First-principles data

| formula | case | method | remark | energy barrier for polarization reversal [meV per 4-atom cell] |
|---|---|---|---|---|
| single SnTe sheet adopting the SnS crystal structure | +1% equibiaxial strain, uniform 180° polarization switching, no cell relaxation | LDA | not checked against measurements | 0.07 |
| 1L-SnS (SnS-type) | +4% equibiaxial strain, uniform 180° polarization switching, no cell relaxation | r2SCAN+rVV10 | not checked against measurements | 155.55 |
| single GeSe sheet adopting the SnS crystal structure | +1% equibiaxial strain, uniform 180° polarization switching, no cell relaxation | r2SCAN+rVV10 | not checked against measurements | 414.46 |
| single GeS sheet adopting the SnS crystal structure | -4% equibiaxial strain, uniform 180° polarization switching, no cell relaxation | PBEsol | not checked against measurements | 32.81 |
| single SnSe sheet adopting the SnS crystal structure | at +2% strain along the armchair axis with the other axis held, uniform polarization reversal at fixed lattice | r2SCAN | not checked against measurements | 153.38 |